Simulation summary

| formula | system | functional | remark | lower limit of the decimal logarithm of the uptake rate on Cu(111) relative to that on bare HfO2 at 250 °C | lower limit of the decimal logarithm of the uptake rate on Cu(111) relative to that on bare HfO2 at 350 °C | upper limit of log₁₀ of R(Cu(111))/R(unterminated HfO2) at T = 250 °C | upper limit of log₁₀ of R(Cu(111))/R(unterminated HfO2) at T = 350 °C |
|---|---|---|---|---|---|---|---|
| bare Cu(111) surface versus the bare amorphous HfO2 surface | initial uptake of tetrakis(tert-butoxo)hafnium with no inhibitor, at 10 Pa precursor | transition-state theory on optB88-vdW//r²SCAN+rVV10 (no better than guessing on published processes) | r2SCAN+rVV10 missed its lab check on sticking probabilities; first steps on ideal surfaces, not a film's selectivity; one patch of a glass that a learned potential made; the limits are for a further step that takes 1 s or no time; this approach missed its lab check on selectivity; uptake on bare HfO2 may be too high | -4.0 | -6.5 | -1.0 | -2.1 |